{"compound": "Au3Pt3Hf2", "space_group": "R32", "method": "r2SCAN", "C11 [GPa]": 273, "C12 [GPa]": 163, "C13 [GPa]": 161, "C33 [GPa]": 284, "C44 [GPa]": 64.5, "C14 [GPa]": 32.0}
{"compound": "Ni4Hf3Si2", "space_group": "P-62m", "method": "r2SCAN", "C11 [GPa]": 266, "C12 [GPa]": 104, "C13 [GPa]": 166, "C33 [GPa]": 223, "C44 [GPa]": 119}
{"compound": "Ba2TmCu3O6", "space_group": "P4/mmm", "method": "r2SCAN", "C11 [GPa]": 246, "C12 [GPa]": 115, "C13 [GPa]": 53.1, "C33 [GPa]": 118, "C44 [GPa]": 27.1, "C66 [GPa]": 90.0}
{"compound": "Sn6CoSc2", "space_group": "Cmmm", "method": "r2SCAN", "C11 [GPa]": 144, "C12 [GPa]": 35.1, "C13 [GPa]": 68.0, "C22 [GPa]": 120, "C23 [GPa]": 40.7, "C33 [GPa]": 128}